First-principles data

We ran rev-vdW-DF2 on the band of the antisymmetric C-H stretch of CH3 bonded to Ru and Si (2 modes per cell) at the reacting site before the step Cl* + SiMe3* → SiMe3Cl (earlier: SiMe3Cl dissociates at its bond to Cl) on clean Ru(0001) (computational cell 1.0 nm² in area) (remark: not checked against measurements) and found that its infrared intensity per cell for polarization perpendicular to the surface is 0.2 km/mol. We ran HSE06 on r²SCAN geometries on Au interstitial in hydrogenated amorphous silicon carbonitride (a-SiCN:H, 39 at.% H) (EF − E_VBM = Eg/2) (remark: not checked against measurements; the glass is a bond-switching model; no lower charge was tried) and found that its energetically favoured charge state is -1 e. We ran r2SCAN meta-GGA on a Zn atom (bonded to 4 O; 3.65 Å from the defect) (the lower in coupling of 2 such) at interstitial H (charge +1; as a hydroxyl; nearest metals Ga at 2.4 Å, Zn at 2.4 Å, Ga at 3.0 Å, Zn at 3.1 Å and Zn at 3.5 Å) in amorphous gallium-zinc oxide (1:1 Ga:Zn) (remark: such values missed their lab check; a learned potential made the glass) and found that its ⁶⁷Zn quadrupole coupling constant (C_Q) is -31.2 MHz and its quadrupolar asymmetry parameter ηQ is 0.77. When an N atom (bonded to 2 C, and to Si of the surface) of intact adsorbed pyridine on bare Si(111), with adatoms and rest atoms (2×2) (coverage 0.65 per nm²) is calculated with r²SCAN ΔSCF on r²SCAN+rVV10 geometries (remark: not checked against measurements; the real surface's full reconstruction is left out), the ΔBE(N 1s) relative to N bonded to 2 C in gaseous pyridine is -1.07 eV, the initial-state part of the N 1s shift (relative to N bonded to 2 C in gaseous pyridine) is 1.42 eV and the final-state (screening) part of the N 1s shift (relative to N bonded to 2 C in gaseous pyridine) is -2.49 eV. We ran HSE06-D3(BJ)//r²SCAN+rVV10 on the etch step (*N)2(*NH)SiF + Cl(g) → (*N)2SiClF + *NH• (Cl• breaking the Si-N back bond (to *NH), from the Si side) on β-Si3N4(0001) (θ_F = 6.0 nm⁻², θ_NH = 6.0 nm⁻²) (periodic surface cell, 1.50 nm² in area) (remark: not checked against measurements; the gas has taken charge in one state, which semilocal DFT tends to put too low; without the halogen atom's spin-orbit coupling) and found that its adsorption energy E_ads prior to reaction, with negative values for exothermic adsorption is -0.08 eV. When a C atom (in CH3; bonded to 3 H, and to 3 Ta of the surface; one of 2 alike) of the adsorbed product of the step AlMe2* → AlMe* + Me* (earlier: AlMe3 monomer dissociates at its bond to Me) on bare Ta(110) (coverage 0.81 per nm²) is calculated with r²SCAN ΔSCF on r²SCAN+rVV10 geometries (remark: its lab check passed, but had no case like this; the product may have lower forms), the C 1s core-level binding energy relative to EF (calibrated against one experimental peak) is 284.06 eV. We ran r2SCAN meta-GGA on interstitially incorporated Mo in amorphous As2Se3 (defect charge +1, ensemble average over cells) (remark: a learned potential made the glass; the guest binds to a flaw of the glass in some cells) and found that its Bader charge of Mo in the initial state of the migration is 1.11 e, its M_tot at the migration IS is 1 μB, its distance between Mo and the closest neighboring atom in the initial configuration for migration is 2.34 angstrom and its network deformation energy of the glass in the initial configuration of the diffusion hop is 3.03 eV. When the aqueous cleavage of the Si-C bond of SiF3-CF3 (a cluster model of a low-k film, as made or after a plasma) by HF2⁻ (3 further explicit waters, etchant at 1 mol/L, associative path) is calculated with ωB97M-V/SMD//B3LYP-D4 (remark: this method missed its lab check; no saddle was found, so a constrained structure stands in for it), the Gibbs free energy of the first transition state (Si-F bond formation) relative to the separated reactants at 25 °C is 28.8 kJ mol⁻¹.